Simulation summary

We ran DFT-r2SCAN on La2Pd2Al3 (C2/m) and found that its reflectivity at 450 nm is 52 %, its reflectivity at 550 nm is 57 %, its reflectivity at 633 nm is 56 % and its reflectivity at 650 nm is 56 %.
When ScMgRhIn3 (Pmma) is calculated with DFT-r2SCAN, the reflectivity at 450 nm is 57 %, the reflectivity at 550 nm is 59 %, the reflectivity at 633 nm is 61 % and the reflectivity at 650 nm is 61 %.
When Y3Co2Si7 (Amm2) is calculated with DFT-r2SCAN, the reflectivity at 450 nm is 52 %, the reflectivity at 550 nm is 55 %, the reflectivity at 633 nm is 51 % and the reflectivity at 650 nm is 51 %.
When Th3P4-type La3Te4 is calculated with r2SCAN+rVV10, the reflectivity at 450 nm is 33 %, the reflectivity at 550 nm is 36 %, the reflectivity at 633 nm is 29 % and the reflectivity at 650 nm is 28 %.
When Ca2Pt4GeSi3 (P-4m2) is calculated with DFT-r2SCAN, the reflectivity at 450 nm is 47 %, the reflectivity at 550 nm is 62 %, the reflectivity at 633 nm is 69 % and the reflectivity at 650 nm is 69 %.
When PrRh2Ge2 (I4/mmm) is calculated with DFT-r2SCAN, the reflectivity at 450 nm is 42 %, the reflectivity at 550 nm is 44 %, the reflectivity at 633 nm is 50 % and the reflectivity at 650 nm is 51 %.
When Mg4AgAl (I422) is calculated with DFT-r2SCAN, the reflectivity at 450 nm is 80 %, the reflectivity at 550 nm is 81 %, the reflectivity at 633 nm is 82 % and the reflectivity at 650 nm is 82 %.
When La3Al3Ge2 (Cmcm) is calculated with DFT-r2SCAN, the reflectivity at 450 nm is 46 %, the reflectivity at 550 nm is 46 %, the reflectivity at 633 nm is 49 % and the reflectivity at 650 nm is 50 %.